DFT results

Within DFT (r2SCAN), Cr3CN (Cmcm) is found to have a V/N of 8.7 Å^3/atom. Sc6As2PSb2Bi (C2/m) was studied in DFT (PBEsol), where its V/N equals 22.0 Å^3/atom. Within SevenNet-l3i5 (machine-learned potential), hafnium vanadium boride (HfV2B6) (P6/mmm) is found to have a V/N of 8.6 Å^3/atom. Within MS1, cesium thallium tantalum chloride (CsTlTaCl6) (P3m1) is found to have a V/N of 31.5 Å^3/atom. YGaO3 (R-3c) was studied in DFT (r2SCAN), where its V/N equals 11.0 Å^3/atom. Within PET-OMAD-S (machine-learned potential), Pt4Pd4Zn intermetallic (I4/mmm) is found to have a V/N of 14.6 Å^3/atom. sodium lithium titanium fluoride (NaLiTiF6) (P312) was studied in MS0, where its V/N equals 11.3 Å^3/atom. Within SCAN+rVV10, barium metasilicate (R-3m) is found to have a V/N of 11.7 Å^3/atom. Ni4CoAu2In3 intermetallic (Pm) was studied in hybrid DFT (HSE06), where its V/N equals 16.4 Å^3/atom. SrRh2O6 (P-31m) was studied in MACE-MPA-0 (machine-learned potential), where its V/N equals 14.4 Å^3/atom. Within DFT (r2SCAN), MnFe5Co2 intermetallic (Cmm2) (remark: doubtful) is found to have a V/N of 11.9 Å^3/atom. Within HISS, Hf4Zr2GaSb2 (Amm2) is found to have a V/N of 21.2 Å^3/atom. HfPt2Cu intermetallic (I4/mmm) was studied in DFT (PBEsol), where its V/N equals 15.2 Å^3/atom. Within HSE12, In2Al2PAs3 (Cmm2) is found to have a V/N of 24.6 Å^3/atom. Within DFT (PBEsol), CaAgAuSiS4 (C2) is found to have a V/N of 21.3 Å^3/atom. Within DFT (r2SCAN), Ni5Al2In (Cmmm) is found to have a V/N of 12.3 Å^3/atom.